Computed values

Crystal & Case & Theory & Remark & Result \\
\hline
(101) surface of α-cristobalite SiO$_{2}$ with 4.9 Q³ silanols/nm² & band of the O-H stretch of OH bonded to Si (one mode per cell) at the reacting site before the step O-SiMe3* + SiCl4 → O-SiCl3* + SiMe3Cl (earlier: SiMe3(NMe2) binds at O-H and loses NMe2 as HNMe2), simulation cell of 1.6 nm² & PBEsol & not checked against measurements; rough, from few k-points & total in-plane IR intensity per cell (both components added) 250 km/mol \\
a-Si$_{3}$N$_{4}$ with 4.3 NH$_{2}$ sites/nm² and 4.3 NH sites/nm² & band of the rock of NH2 bonded to Si (4 modes per cell) at the reacting site after the step N-H* + SiMe3(NMe2) → N-SiMe3* + HNMe2, simulation cell of 1.2 nm² & rev-vdW-DF2 & not checked against measurements; one small patch, and a learned potential made the glass; the product may have lower forms & I$_{IR}$ per cell (E ⊥ surface) 1.8 km/mol \\
Si(100)-(2×1), with one NH2 and one H on each dimer, and every NH2 on the same side of the row & band of the scissor of NH2 bonded to Hf and Si (one mode per cell) at the reacting site after the step N-H* + Hf(NEtMe)4 → N-Hf(NEtMe)3* + HNEtMe, 1.2 nm² cell & rev-vdW-DF2 & not checked against measurements; the product may have lower forms & I$_{IR}$ per cell (E ⊥ surface) 1.1 km/mol \\
bare amorphous InGaZnO$_{4}$ & band of the umbrella of CH3 bonded to Al (one mode per cell) at the reacting site after the step AlMe2* → AlMe* + Me* (earlier: AlMe3 monomer dissociates at its bond to Me), simulation cell of 1.2 nm² & r²SCAN+rVV10 & not checked against measurements; one small patch, and a learned potential made the glass; the product may have lower forms & I$_{IR}$ per cell (E ⊥ surface) 6.0 km/mol \\